{"compound": "monoclinic CoSi2Y", "space_group": "P2_1/m", "method": "DFT (r2SCAN)", "states at the Fermi level [per eV per atom]": 0.37}
{"compound": "triclinic C28H22CuN4O6", "space_group": "P-1", "method": "r²SCAN+rVV10", "formation energy [eV/atom]": -0.2}
{"compound": "rhombohedral Ag2Br6PbSn", "space_group": "R-3", "method": "r²SCAN shifted to the HSE06 gap + spin-orbit coupling", "calculated onset above band gap [eV]": 0.07, "onset of direct absorption at 10 per μm [eV]": 2.69, "direct absorption at 589 nm [per μm]": 0.00, "efficiency of an ideal solar cell 0.5 μm thick by direct absorption [%]": 16.4}
{"compound": "monoclinic FePtSe4", "space_group": "C2/m", "method": "r²SCAN+rVV10", "plasma frequency [eV]": 2.25, "rms Fermi velocity [×10⁵ m/s]": 3.44, "resistivity times mean free path [×10⁻¹⁶ Ω m²]": 36.4, "lowest plasma frequency [eV]": 1.76, "highest plasma frequency [eV]": 2.78, "resistivity times mean free path along best axis [×10⁻¹⁶ Ω m²]": 23.3}
{"compound": "tetragonal CuFe2Pd9", "space_group": "P4/mmm", "method": "r²SCAN + spin-orbit coupling", "magnetic anisotropy constant [MJ/m³]": -0.33, "magnetic anisotropy energy [meV per magnetic atom]": -0.17, "spin magnetisation [T]": 0.65}
{"compound": "monoclinic STeZn2", "space_group": "Cm", "method": "r²SCAN shifted to the HSE06 gap", "calculated onset above band gap [eV]": 0.36, "onset of direct absorption at 10 per μm [eV]": 3.55, "direct absorption at 589 nm [per μm]": 0.11, "efficiency of an ideal solar cell 0.5 μm thick by direct absorption [%]": 14.4}
{"compound": "monoclinic F8SiZn2", "space_group": "C2/m", "method": "hybrid DFT (HSE06)", "calculated band gap [eV]": 7.2}
{"compound": "rhombohedral Au15Ba2In2", "space_group": "R-3m", "method": "DFT (r2SCAN)", "states at the Fermi level [per eV per atom]": 0.40}
{"compound": "orthorhombic AuGa2Ti", "space_group": "Cmcm", "method": "DFT (r2SCAN)", "interband ε2 (3 eV)": 19, "interband ε2 (5 eV)": 10}
{"compound": "monoclinic C9H6BrClO", "space_group": "P2_1/c", "method": "r²SCAN+rVV10", "energy above hull [meV/atom]": 219, "cohesive energy [eV/atom]": 5.06, "density [g/cm³]": 1.95}
{"compound": "monoclinic AsSb2SeY4", "space_group": "P2/m", "method": "r²SCAN+rVV10", "band centre from the Fermi level (filled shells, As 4s) [eV]": -11.27, "electrons per atom (filled shells, As 4p)": 4.0, "band centre from the Fermi level (filled shells, As 4p) [eV]": -3.16, "electrons per atom (filled shells, Se 4p)": 4.7, "band centre from the Fermi level (filled shells, Se 4p) [eV]": -4.85}
{"compound": "cubic Fe3Sb", "space_group": "Fm-3m", "method": "DFT (r2SCAN)", "permittivity at 633 nm (ε1)": -5.0, "permittivity at 633 nm (ε2)": 23}
{"compound": "rhombohedral Ca3N8NbTa3", "space_group": "R-3m", "method": "DFT (r2SCAN)", "states at Fermi level with spin-orbit coupling [per eV per atom]": 0.22, "cohesive energy with spin-orbit coupling [eV/atom]": 6.26}
{"compound": "monoclinic Ba2Ce3Se8", "space_group": "C2/m", "method": "r²SCAN + spin-orbit coupling", "valence spin splitting [meV]": 0.00, "valence spin splitting coefficient α [eV Å]": 0.00, "conduction spin splitting [meV]": 0.00, "conduction spin splitting coefficient α [eV Å]": 0.00}
{"compound": "trigonal AgTe2Tm", "space_group": "P-3m1", "method": "r²SCAN+rVV10", "mean electron effective mass [m_e]": 0.52}
{"compound": "tetragonal CaIrMnSi2", "space_group": "I-4m2", "system": "recoil-free γ-ray resonance absorption by iridium-193", "method": "DFT (r2SCAN)", "isomer shift against Ir metal (Ir) [mm/s]": 0.26}
{"compound": "orthorhombic BiCa2O5Zn", "space_group": "Cmc2_1", "method": "DFT (r2SCAN)", "electrons per atom (filled shells, Bi 6s)": 1.5, "band centre from the valence band top (filled shells, Bi 6s) [eV]": -9.11, "electrons per atom (filled shells, Bi 6p)": 1.3, "band centre from the valence band top (filled shells, Bi 6p) [eV]": -4.68, "electrons per atom (filled shells, Zn 3d)": 9.9, "band centre from the valence band top (filled shells, Zn 3d) [eV]": -5.12}
{"compound": "tetragonal Ca3N2OZn", "space_group": "P4/mmm", "method": "hybrid DFT (HSE06)", "calculated least direct gap [eV]": 2.20, "calculated band gap with spin-orbit coupling [eV]": 1.47}
{"compound": "tetragonal CsPo4Rb2Ta", "space_group": "I-42m", "method": "r²SCAN+rVV10", "electrons per atom (filled shells, Po 6p)": 4.7, "band centre from the valence band top (filled shells, Po 6p) [eV]": -1.37}
{"compound": "cubic Fe4HfSb", "space_group": "F-43m", "method": "DFT (r2SCAN)", "site moments (Hf) [μB]": -0.63, "site moments (Fe) [μB]": 2.63}
{"compound": "triclinic C10H14N2O2S", "space_group": "P-1", "method": "r²SCAN+rVV10", "field gradient Vzz (S) [×10²¹ V/m²]": 3.77, "field gradient's asymmetry (S)": 0.47, "quadrupole coupling size (S) [MHz]": 6.32, "highest NQR line (S) [MHz]": 3.27}
{"compound": "cubic BaF6KRh", "space_group": "F-43m", "method": "DFT (r2SCAN)", "electrons per atom (filled shells, F 2p)": 5.6, "band centre from the valence band top (filled shells, F 2p) [eV]": -4.11}
{"compound": "Ta5Nb5Ir2", "space_group": "C2/m", "method": "DFT (r2SCAN)", "electrons per atom (filled shells, Ta 5d)": 4.0, "band centre from the Fermi level (filled shells, Ta 5d) [eV]": -2.09, "electrons per atom (filled shells, Nb 4d)": 4.3, "band centre from the Fermi level (filled shells, Nb 4d) [eV]": -2.21, "electrons per atom (filled shells, Ir 5d)": 7.8, "band centre from the Fermi level (filled shells, Ir 5d) [eV]": -3.76}
{"compound": "C7H6ClNS", "space_group": "P-1", "method": "hybrid DFT (HSE06)", "calculated least direct gap [eV]": 3.16, "calculated band gap with spin-orbit coupling [eV]": 3.16}